With optB88-vdW//rev-vdW-DF2, we obtain for the surface step CH2CHCCH2* + O* → CH2CCHCH* + OH* on the (111) face of rhodium (remark: not checked against measurements) a reaction energy for separately adsorbed reactants and products of 0.28 eV.
With optB88-vdW//r2SCAN+rVV10, we obtain for the reaction O-H* + ZrCp(NMe2)3 → O-Zr(C5H5)(NMe2)2* + HNMe2 (with further changes of bonds; ZrCp(NMe2)3 = (cyclopentadienyl)tris(dimethylamido)zirconium) on amorphous SiO2 with 4.1 OH/nm² (1.45 nm² cell) (remark: not checked against measurements; one patch of a glass that a learned potential made; other bonds change too; the slab has a lower form) a net reaction energy with reactants and products at infinite separation of -2.32 eV.
With optB88-vdW//rev-vdW-DF2, we obtain for the reaction N(CH3)2* + O* → CH3NCH2* + OH* on W(110) (remark: not checked against measurements) a reaction energy for separately adsorbed reactants and products of 0.47 eV.
Calculations on the reaction Ru(tmm)(CO)3 → Ru(tmm)(CO)2* + CO* (Ru(tmm)(CO)3 = tricarbonyl(trimethylenemethane)ruthenium) at a full inhibitor layer of benzenethiol (bound by PhSH → C6H5S* + ½ H2; 5.4 per nm²), less one molecule per cell, on clean Cu(111) (1.48 nm² cell) with optB88-vdW//r2SCAN+rVV10 (remark: not checked against measurements; the inhibitors move aside, over an unknown barrier) yield a ΔEr for forming the adsorbed products from the non-interacting reactants of 3.45 eV.
With ωB97M-V//r2SCAN+rVV10, we obtain for the reaction Si-H* + SiH2I2 → Si-I* + SiH3I on Si(100)-(2×1), with one H on each dimer atom (1.18 nm² cell) (remark: not checked against measurements) a ΔEr for forming the adsorbed products from the non-interacting reactants of -0.62 eV, a net reaction energy with reactants and products at infinite separation of -0.29 eV and an E_des of the gaseous product of 0.33 eV.
Calculations on the reaction cyclo[CCCHCHCH]* → CCHCHCHC* on Al/Ni-terminated NiAl(110) with optB88-vdW//rev-vdW-DF2 (remark: not checked against measurements) yield a reaction energy for separately adsorbed reactants and products of -0.06 eV.
Calculations on the etch step (*Ge)2SiCl2 + HCl(g) → (*Ge)SiCl3 + *GeH (HCl breaking the Si-Ge back bond; once the site has reacted with 1 Cl2) on Si0.5Ge0.5(100)-(2×1):Cl (one Cl per dimer atom) (at the Si that starts bonded to Cl at 2.03, Cl at 2.09, Ge at 2.37 and Ge at 2.43 Å, whose 2.37 Å bond breaks, 1.22 nm² cell) with HSE06-D3(BJ)//r2SCAN+rVV10 with a ωB97M-V cluster correction (remark: not checked against measurements; includes the strain of a crowded layer; one random arrangement of the alloy; other bonds change too) yield a product energy relative to the separated reactants of 0.11 eV.
Calculations on the reaction Cl* + H* → HCl(g) (recombinative desorption) at neighbouring atoms of two dimers in one row (Si-Cl and Si-H) on Si(001)-2×1 with H background coverage around the reaction site and one Sb atom just beneath that site (2.36 nm² cell) with HSE06-D3(BJ)//r2SCAN+rVV10 (remark: not checked against measurements; its electronic state is in doubt) yield a ΔE_rxn (separated products) of 1.94 eV and a desorption energy of the gas-phase product of 0.12 eV.
With optB88-vdW//rev-vdW-DF2, we obtain for the reaction Al(CH3)3Cl* + Ta(CH3)3Cl* → Ta(CH3)4Cl* + Al(CH3)2Cl* on Al-terminated Al3Ta(110) (remark: this method puts whole depositions too far uphill) a reaction energy for separately adsorbed reactants and products of 0.34 eV.
Calculations on the reaction MoF6 → MoF5* + F* on (2×2) oxygen-covered Ru(0001) surface (¼ ML in threefold hcp sites) (1.01 nm² cell) with RPBE//r2SCAN+rVV10 (remark: not checked against measurements; a structure isn't fully relaxed) yield a reaction energy from the separated reactants to the adsorbed products, with the surface annealed of -0.35 eV.
Calculations on the reaction Ir(CH2CHCH2)3* → Ir(CH2CHCH2)2* + CH2CHCH2* on Al/Ir-terminated IrAl(110) with optB88-vdW//rev-vdW-DF2 (remark: this method puts whole depositions too far uphill; a bond is so stretched that an adsorbate may be little more than its pieces) yield a reaction energy for separately adsorbed reactants and products of -2.55 eV.
With rev-vdW-DF2, we obtain for the reaction CH2CH* → CH2C* + H* on Al/Sc-terminated Al3Sc(111) (remark: not checked against measurements) a reaction energy for separately adsorbed reactants and products of -0.10 eV.